DFT results

DFT-PBEsol run on tantalum at the Σ3 (112)[1-10] symmetric tilt grain boundary in fcc copper, solute coverage of one atom per 0.63 nm² (remark: the same calculation in r2SCAN missed its lab check) finished: segregation energy at the preferred site with respect to the substitutional position in bulk Cu (negative = exothermic) = -0.31 eV
RPBE run on Mn at the Cu(111)/Ti(0001) coincidence interface, one solute per 0.66 nm² of interface, lattice-matched at 4:3 surface cells with a 30° twist, mismatch strain of -0.6% and -0.6% taken up by Ti (remark: not checked against measurements; an idealized interface, with no sites tried inside the Ti) finished: segregation energy at the preferred site with respect to the substitutional position in bulk Cu (negative = exothermic) = -0.04 eV
DFT-r2SCAN run on Sn segregant at the N-terminated Cu(111)/WC-type TaN(0001) coincidence interface, most open Cu site, solute density 1/0.66 nm⁻², coincidence cell 4:3, twist 30°, ε(TaN) = -0.6%, -0.6% (remark: not checked against measurements; an idealized interface, with no sites tried inside the TaN) finished: E_seg relative to a substitutional site in bulk Cu (negative if bound) = 0.07 eV
DFT-r2SCAN run on Ga at the coincidence interface of Cu(111) with Ru(0001), substituting on the most open Cu site, one solute atom per 0.72 nm², matched at 13:12 surface cells, rotated by 16.1°, Ru strained by -2.7% and -2.7% (remark: not checked against measurements; an idealized interface, with no sites tried inside the Ru) finished: E_seg relative to a substitutional site in bulk Cu (negative if bound) = -0.21 eV
DFT-r2SCAN run on Ni at the coincidence interface of Cu(111) with β-Si3N4(0001), substituting on the most compressed Cu site, one solute atom per 0.50 nm², matched at 9:1 surface cells, rotated by 0°, Si3N4 strained by -0.3% and -0.3% (remark: not checked against measurements; an idealized interface, with no sites tried inside the Si3N4) finished: E_seg relative to a substitutional site in bulk Cu (negative if bound) = -0.02 eV
DFT-PBEsol run on Sn at the coincidence-site-lattice (CSL) interface of Cu(111) and trigonal Ta2N(0001) with Ta termination, one solute atom per 0.72 nm², with Ta2N strained -1.2% and -1.2% to fit a 13:9 surface-cell match at 13.9° rotation (remark: not checked against measurements; an idealized interface, with no sites tried inside the Ta2N) finished: segregation energy at the preferred site with respect to the substitutional position in bulk Cu (negative = exothermic) = -0.27 eV
DFT-PBEsol run on titanium at the coincidence-lattice interface between Cu(111) and the N-terminated (000-1) face of wurtzite-structure AlN, one solute atom per 0.72 nm², with AlN strained -2.2% and -2.2% to fit a 13:9 surface-cell match at 13.9° rotation (remark: not checked against measurements; an idealized interface, with no sites tried inside the AlN) finished: segregation energy at the preferred site with respect to the substitutional position in bulk Cu (negative = exothermic) = -2.16 eV